Computed values

When nitrogen substituting for oxygen in amorphous InGaZnO4 (at an O site with original bond lengths of 1.83 and 1.85 Å (Ga–O) and 1.96 Å (Zn–O)) is calculated with r2SCAN (remark: a learned potential made the glass; not checked against measurements, and a related check on crystals missed; the RPA puts such levels lower in energy; one site in one model), the E_c − ε(-/+) is 0.79 eV.